We ran MS-PBEl on cubic Nb6RhAu [Pm-3, #200] and found that its formation energy is -0.26 eV per atom.
We ran AM05 on tetragonal Ta2Pt3 [I4/mmm, #139] and found that its formation energy is -0.62 eV per atom.